First-principles data

We ran PET-OMAD-S+D3(BJ) (machine-learned potential) on AlSe (R-3m) and found that its lowest optical phonon at the zone centre (negative if imaginary) is 35.40 cm⁻¹.
We ran Stillinger-Weber (force field) on ordered ZnS0.5Te0.5 (P3m1) (-2.4% biaxial strain in the (11-20) plane) and found that its energy relative to the unstrained cell is 12.95 meV/atom and its mean in-plane stress, positive in tension is -3.575 GPa.